First-principles data

Rb2Ag2BaCl6 [C2/m] by r2SCAN+rVV10 => principal component of the electric field gradient at the rubidium site 0.63 ×10²¹ V/m², EFG asymmetry parameter η at the Rb site 0.55, magnitude of CQ(Rb) 2.02 MHz, maximum rubidium nuclear quadrupole resonance (NQR) frequency 1.06 MHz, principal component of the electric field gradient at the silver site 12.5 ×10²¹ V/m², EFG asymmetry parameter η at the Ag site 0.68
La2Pd3PtAl4 intermetallic [P-4m2, #115] by r2SCAN => principal component of the electric field gradient at the lanthanum site 4.13 ×10²¹ V/m², EFG asymmetry parameter η at the La site 0.67, magnitude of CQ(La) 20.6 MHz, maximum lanthanum nuclear quadrupole resonance (NQR) frequency 4.20 MHz
SrMgGaAl2 intermetallic [Imm2, #44] by r2SCAN => principal component of the electric field gradient at the strontium site 2.54 ×10²¹ V/m², EFG asymmetry parameter η at the Sr site 0.03, magnitude of CQ(Sr) 18.7 MHz, maximum strontium nuclear quadrupole resonance (NQR) frequency 3.12 MHz, principal component of the electric field gradient at the magnesium site -1.08 ×10²¹ V/m², EFG asymmetry parameter η at the Mg site 0.23
cesium rubidium protactinium fluoride (Cs2RbPaF8) [I-4m2, #119] by r2SCAN => principal component of the electric field gradient at the rubidium site -1.81 ×10²¹ V/m², EFG asymmetry parameter η at the Rb site 0.00, magnitude of CQ(Rb) 5.84 MHz, maximum rubidium nuclear quadrupole resonance (NQR) frequency 2.92 MHz, principal component of the electric field gradient at the protactinium site -0.091 ×10²¹ V/m², EFG asymmetry parameter η at the Pa site 0.00
SnSi23 [Pm-3n] by r2SCAN => principal component of the electric field gradient at the tin site 0.00 ×10²¹ V/m²
Ti6FeGa2 intermetallic [P-62m, #189] by r2SCAN => principal component of the electric field gradient at the iron site 8.68 ×10²¹ V/m², EFG asymmetry parameter η at the Fe site 0.00, principal component of the electric field gradient at the gallium site 9.76 ×10²¹ V/m², EFG asymmetry parameter η at the Ga site 0.00, magnitude of CQ(Ga) 40.4 MHz, maximum gallium nuclear quadrupole resonance (NQR) frequency 20.2 MHz
Te2SO7 [Pmn21] by r2SCAN+rVV10 => principal component of the electric field gradient at the tellurium site -45.0 ×10²¹ V/m², EFG asymmetry parameter η at the Te site 0.16, principal component of the electric field gradient at the sulfur site -2.06 ×10²¹ V/m², EFG asymmetry parameter η at the S site 0.48, magnitude of CQ(S) 3.45 MHz, maximum sulfur nuclear quadrupole resonance (NQR) frequency 1.79 MHz
Ba2Pt2In3Sn intermetallic [Cm, #8] by r2SCAN => principal component of the electric field gradient at the tin site 9.21 ×10²¹ V/m², EFG asymmetry parameter η at the Sn site 0.32